Computed values

Ir
functional: r²SCAN+rVV10
incompressibility: 392 GPa
observed: bulk modulus 355 GPa (fcc, 300 K)

tetragonal Cs2GeHgTe4 in I-42m, no. 121
functional: r²SCAN+rVV10
incompressibility: 19 GPa

CrI2Cl in C2/m
functional: r²SCAN+rVV10
incompressibility: 17 GPa

monoclinic N24PdV47 in Cm, no. 8
functional: DFT (r2SCAN)
incompressibility: 283 GPa